Simulation summary

r2SCAN+rVV10 gives TlGaCl₆ (P2₁2₁2) a bulk modulus of 10 GPa.

r²SCAN gives ZrIr(110) surface (Pmma) a surface energy of 1.83 J/m2.

r2SCAN+rVV10 gives Ba₃GaSb₃ (Cmce) a formation energy of -1.12 eV/atom.

r2SCAN+rVV10 predicts that SrPtSb (P-6m2) has a shear modulus of 29 GPa and a Young's modulus of 76 GPa.

r2SCAN+rVV10 predicts that BiAsS₃ (Pnma) has a density of 5.09 g/cm³, an energy above competing phases of 45 meV/atom and a cohesive energy of 3.24 eV/atom.

HSE gives NaAg₃Ge₂O₆ (C2/m) a calculated least direct gap of 1.79 eV and a calculated band gap with spin-orbit coupling of 1.79 eV.

r²SCAN gives Li₈Mn₁₃O₃₂ (R32) (remark: the magnetic order is undecided) a largest atomic moment of 2.58 μB, a magnetisation of 0.77 T, a size of the spin polarisation at Fermi level of 100 % and a lead of parallel spins over the best other order of 2 meV per magnetic atom.

HSE06+D3 gives HgGaGeI (Pmma) a formation energy of -0.07 eV/atom.

r2SCANh gives Li₂HfSe₃ (C2/m) a formation energy of -1.57 eV/atom.

HSEsol predicts that Ag₁₅Cd₈Ge₈BCSe₃₁ (P1) has a volume of 24.8 Å³/atom.

derived from HSE06, and from the study of self-trapping (r2SCAN+rVV10, with the carrier's self-interaction removed), with any spin-orbit correction gives NaCaHO (Cm) a calculated band gap, with any spin-orbit shift, less the depth of the self-trapped hole's level of 3.17 eV.

HSE gives KY₂InSe₄ (P2/m) a calculated least direct gap of 1.75 eV.

r²SCAN predicts that Cu₃OCl₂(112) surface (Imm2) has a surface energy of 0.24 J/m2.

r²SCAN gives Sc₃SbS₆ (C2/m) a volume of 22.8 Å³/atom.

GGA-PBEsol predicts that Zn₃As₂O₆ (Pbam) has a calculated band gap of 3.51 eV.

r²SCAN predicts that PbMg₂O₄ (P4₁22) has a bulk modulus of 131 GPa.

r²SCAN predicts that RbAsF6 (R-3m) has a shear modulus of 8 GPa and a Young's modulus of 20 GPa.

r²SCAN predicts that Ca6Sc2O9 (P-31m) has a volume of 13.5 Å³/atom.

r²SCAN gives BaMn4FeGe2Sb (P4mm) a surface energy of the lowest termination of the easiest face of 0.96 J/m² and a work function of the lowest termination of the easiest face of 2.84 eV.

r2SCAN+rVV10 predicts that CdBeSe2 (Cc) has a density of 5.29 g/cm³, an energy above competing phases of 21 meV/atom and a cohesive energy of 3.47 eV/atom.

r²SCAN predicts that Sc2In2S (R-3m) has a volume of 22.6 Å³/atom.

r²SCAN predicts that InAl(BO₃)₂ (C2) has a formation energy of -2.57 eV/atom.

r²SCAN gives Mg₂SnSiN₄ (I-42m) a bulk modulus of 164 GPa.

r2SCAN+U+rVV10 predicts that Co₆O₇ (C2/m) has a density of 5.83 g/cm³ and an energy above competing phases of 138 meV/atom.